Calculated properties

compound & symmetry & theory & density [g/cm³] & energy above competing phases [meV/atom] & cohesive energy [eV/atom] \\
\hline
tetragonal BaHfN$_2$ & P4/nmm, #129 & DFT (r2SCAN) & 7.96 & -115 & 6.09 \\